Calculated properties

Crystal	Space group	System	Theory	Remark	Result
baddeleyite (ZrO2)	-	carbon hopping between interstitial positions, path: the lowest for long-range travel along one line, charge +4	r2SCAN meta-GGA	not checked against measurements	migration barrier 0.77 eV
alpha-quartz SiO2	P3_221	silicon self-interstitial, charge +3, spin 1/2, about C1 symmetry, nucleus: Si with 4 O at 1.58 to 1.79 Å, part of the defect, 3.64 Å from the atom with the most spin	DD-PBE0 on HSE06 geometries	this charge is never the stable one; the isotropic part lacks core polarization	isotropic part of the ²⁹Si hyperfine tensor -7.45 MHz; anisotropic ²⁹Si hyperfine constant b (A∥ = a + 2b) -1.08 MHz
F substituting for one Si atom in the outermost atomic layer of Si-terminated ZrSi2(021)	-	axes c < a < b, F relaxes off the site	r2SCAN+rVV10 on rescaled rev-vdW-DF2 geometries	the same calculation in rev-vdW-DF2 missed its lab check on pure metals	substitutional formation energy E_f (μ_F from gaseous HF minus 1/2 H2, μ_Si from bulk solid Si) -1.85 eV; E_seg (vs. equivalent site 5.6 Å deep, negative when this site is preferred) -2.88 eV
aqueous-phase Si–C bond cleavage by H2O in Si(OH)F2-CH2SiH3 (SiC or SiCO cluster model)	-	extra explicit H2O: 3, medium: pure water, mechanism: associative	ωB97M-V/SMD//B3LYP-D4	this method missed its lab check	ΔG of the reactant complex vs. separated reactants (25 °C) 12.6 kJ mol⁻¹; ΔG(INT) vs. separated reactants (adduct, 25 °C) 33.5 kJ mol⁻¹; ΔG(25 °C) for separated reactants → TS2 (2 H transfers accompanying Si–C cleavage) 160.2 kJ mol⁻¹; Gibbs free energy of the product complex relative to the separated reactants at 25 °C -64.3 kJ mol⁻¹
hydroxylated α-Al2O3(0001) (15.3 bridging OH/nm²)	-	band of the antisymmetric Mo-F stretch of F bonded to Mo (mixed with the bend of OH bonded to two Al; the lower in wavenumber of 2 such; one mode per cell) at the reacting site after the step O-H* + MoF6 → O-MoF5* + HF, simulation cell of 1.4 nm²	r2SCAN+rVV10	such values missed their lab check in r2SCAN+rVV10; the product may have lower forms; less sure, as it couples to atoms that were held	harmonic wavenumber 552 1/cm
non-crystalline In–Ga–Zn oxide with [In]:[Ga]:[Zn] = 4:1:1	-	O atom (bonded to 4 In; 2.77 Å from the defect) at an O vacancy holding one H (charge +1; as H on metal; the missing O was bonded to 4 In; nearest metals In at 2.0 Å, In at 2.1 Å, In at 2.2 Å, In at 2.8 Å and In at 3.7 Å)	r2SCAN meta-GGA	such values missed their lab check; a learned potential made the glass; the sign means little, as η is near 1	¹⁷O QCC (C_Q) -2.94 MHz; asymmetry ηQ of the quadrupole coupling tensor 0.94
amorphous In-Ga-Zn oxide (In:Ga:Zn = 5:1:3)	-	O atom (bonded to 2 In, 1 Ga and 1 Zn at 1.86 to 2.41 Å), defect-free, quenched sample 4	r2SCAN meta-GGA	such values missed their lab check; a learned potential made the glass	¹⁷O QCC (C_Q) -3.70 MHz; asymmetry ηQ of the quadrupole coupling tensor 0.39
Lu/Nb co-doped tetragonal HfO2 (P42/nmc) with 12.5% Lu and 12.5% Nb on the cation sites	-	zero external stress, random alloy modelled by one Hf24Lu4Nb4O64 SQS	DFT-LDA	the same calculation in r2SCAN+rVV10 missed its lab check	average clamped static dielectric constant 38.0; smallest principal component of the clamped static dielectric tensor 23.2; intermediate principal static κ at fixed strain 42.5; largest principal low-frequency dielectric constant, clamped (fixed strain) 48.1